DFT results

compound, symmetry, system, method, "width of the defect's emission band at half its height, at 300 K [eV]", defect's Huang-Rhys factor
BaSiO3, P212121, N on O's site, "the study of a defect (r²SCAN, along one configuration coordinate)", 0.76, 15.9
As2S15, C2/c, As on S's site, "the study of a defect (r²SCAN+rVV10, along one configuration coordinate)", 0.25, 7.3
Ba3PtZrSe4S2, Cc, Na on Ba's site, "the study of a defect (r²SCAN, along one configuration coordinate)", 0.36, 20.0
YAgS2, "R-3m, #166", phosphorus-on-sulfur substitution (P_S), "the study of a defect (r²SCAN, along one configuration coordinate)", 0.39, 19.1
Ga2S3, "P-4m2, #115", phosphorus-on-sulfur substitution (P_S), "the study of a defect (r²SCAN+rVV10, along one configuration coordinate)", 0.48, 28.2
Ba3PtZrSe2S4, Cc, Na on Ba's site, "the study of a defect (r²SCAN, along one configuration coordinate)", 0.39, 17.9